Crystal	Symmetry	Theory	net magnetic moment μ [Bohr magnetons per atom]
K2SiN2	Ibam	r2SCAN meta-GGA	0.0
CaRhBi2	P4/nmm, #129	DFT-LDA	0.0